First-principles data

bare W(110) slab, reaction C4H9S* → C4H8 + SH* at a full inhibitor layer of butanethiol (bound by BuSH → C4H9S* + ½ H2; 6.1 per nm²), A = 1.48 nm² per cell by r2SCAN+rVV10 → product-state length of the newly formed H–S bond 1.39 Å
bare Cu(110) slab, reaction C4H9S* → C4H8 + SH* at a full inhibitor layer of butanethiol (bound by BuSH → C4H9S* + ½ H2; 5.6 per nm²), A = 1.08 nm² per cell by r2SCAN+rVV10 (remark: a surface atom is also pulled from its site; other bonds change too) → product-state length of the newly formed H–S bond 1.35 Å